DFT results

DFT-HSE06 run on hexagonal La2O3 (space group P-3m1, #164), Al_{i} (remark: this charge state isn't settled) finished: nearest-neighbour Al–O distance, charge state 0 = 1.81 Å, nearest-neighbour Al–O distance, charge state -1 = 1.80 Å